rock-salt rubidium chloride by PBEsol -> calculated band-gap energy 4.89 eV; vs measured: band gap 8.2 eV (rocksalt, 80 K, direct, Γ15(3/2)-Γ1 interband threshold, optical absorption)
silver perrhenate (AgReO4) [I41/a, No. 88], (001)-oriented surface, film 8.5 angstroms in thickness by r2SCAN -> calculated band-gap energy 2.19 eV
Zn3Cd2HgS6 [P1] by HSE06@PBE -> calculated band-gap energy 2.21 eV
rhombohedral lithium niobate [R3c, No. 161] by GLLB-SC -> calculated band-gap energy 6.02 eV; vs measured: optical gap 3.72 eV (single crystal, nominally pure, congruent composition (Li-deficient), optical transmission edge)